Simulation summary

PET-OMAD-S (machine-learned potential) predicts that Ir4Pd2InGa5 [I4/mmm] has a polycrystalline shear wave velocity of 1.947 km/s and an elastic-constant Debye temperature TD of 268.0 K.
SevenNet-l3i5 (machine-learned potential) gives ordered Hf₂Te₀.₂₅Se₀.₂₅S₀.₅ [Imm2] a polycrystalline shear wave velocity of 2.147 km/s and an elastic-constant Debye temperature TD of 258.6 K.
r2SCAN gives beta-NbH a polycrystalline shear wave velocity of 3.052 km/s and an elastic-constant Debye temperature TD of 467.6 K.
r2SCAN gives Mg2CdHgZnSe5 [Cm] a polycrystalline shear wave velocity of 1.867 km/s and an elastic-constant Debye temperature TD of 209.2 K.